Computed values

| compound | case | functional | remark | Al 2p3/2 chemical shift referenced to the substrate's own Al 2p3/2 line [eV] |
|---|---|---|---|---|
| clean α-Al2O3(0001) | surface Al atom (bonded to 3 O, and to O of the adsorbate; 0.2 Å above the adsorbate-free surface's top heavy atom; one of 3 alike) beside intact adsorbed dicobalt hexacarbonyl tert-butylacetylene, areal coverage of 0.73 per square nanometer | PBEsol ΔSCF on r²SCAN+rVV10 geometries | its lab check passed, but had no case like this; a bond of the surface opens | 0.27 |